Computed values

r2SCAN+rVV10 gives a Cl atom (in C6H18Cl2GeSbSi2; bonded to Ge; accepting an H bond from O; one of 2 alike) of the adsorbed product of the step O-GeCl3* + Sb(SiMe3)3 → O-GeCl2(Sb(SiMe3)2)* + SiMe3Cl (earlier: GeCl4 binds at O-H and loses Cl as HCl) on low-cristobalite SiO2 (101) facet terminated by single silanols at 4.9/nm² (adsorbate coverage of 0.61 per nm²) (remark: the product may have lower forms) a Cl–Ge bond length of 2.18 Å, a hydrogen-bond distance to the H of the donor O–H group of 2.56 Å and a vertical distance above the highest heavy atom of the adsorbate-free surface of 2.3 Å.